Calculated properties

Crystal; Space group; System; experiment; Method; Remark; Result
AgMg3Zn2; No. 38; -; -; DFT (LDA); -; enthalpy of formation -0.09 eV atom⁻¹
Ga3AlN3P; No. 156; -; -; HSE12; -; electronic density of states near the Fermi level (within about 0.2 eV) 0.018 states/eV per atom
Cu3Zn; No. 25; -; Cu3Zn (phase not stated): formation enthalpy = -30.1 kJ/mol (298 K); DFT (PBEsol); -; enthalpy of formation -0.06 eV atom⁻¹
BaAlZn2Ga2; No. 164; -; -; PBEsol+D3(BJ); -; average volume per atom 20.0 Å3/atom
TaMoVCrC2; No. 99; -; -; DFT (PBEsol); -; average volume per atom 11.2 Å3/atom
Ta2In; I4/mmm; on the lattice of V2In; -; DFT (r2SCAN); -; "mean NN distance 2.693 angstrom; ⟨dNN⟩ (Ta site, 4-fold coordination) 2.641 angstrom"
AlSiTe3; No. 162; -; -; DFT (LDA); without LO-TO splitting; highest Γ-point phonon frequency 510 cm^-1
La3In2Ge; P-3m1; -; -; hybrid DFT (HSE06); -; lowest q = 0 optical phonon frequency ν_opt (minus sign if imaginary) 55.69 cm^-1
Sr4Pd4Sb3As; No. 44; -; -; DFT (r2SCAN); -; average distance between As and its 3 nearest neighbours 2.509 angstrom
lead tetrafluoride; No. 139; -; -; rev-vdW-DF2; -; lowest q = 0 optical phonon frequency ν_opt (minus sign if imaginary) 108.2 cm^-1
AlGa3P2Sb2; C2; -1% biaxial strain in the (100) plane; -; DFT (r2SCAN); -; "lowest q = 0 optical phonon frequency ν_opt (minus sign if imaginary) 76.64 cm^-1; ε∞ (isotropic average) 11.26; directionally averaged long-wavelength refractive index 3.356"
Ti3Ni2Ag3; No. 189; -; -; DFT (PBEsol); -; lowest q = 0 optical phonon frequency ν_opt (minus sign if imaginary) 78.31 cm^-1
SrHSCl; No. 186; -; -; DD-r²SCANH; -; calculated direct band gap 6.944 eV
Ti4C2SbAs; No. 187; fixed Sc4C2SbAs cell; -; DFT (r2SCAN); -; "mean NN distance 2.444 angstrom; ⟨dNN⟩ (Ti site, 3-fold coordination) 2.259 angstrom"
Co2Ir2Ni; No. 8; -; -; PBEsol+DMFT; -; "max. long-lived d moment (PM state) 0.615 μ_B; max. d-shell μ_inst 1.603 μ_B; effective mass enhancement 1.702"
LuH2Se2Cl; No. 11; -; -; hybrid DFT (HSE06); -; "crystallographic density Dx 4.758 g cm⁻³; mean NN distance 1.881 angstrom; lattice constant a 8.074 angstrom; b 3.881 angstrom; cell length c 8.507 angstrom; average Se-site bond length (first coordination sphere) 1.466 angstrom"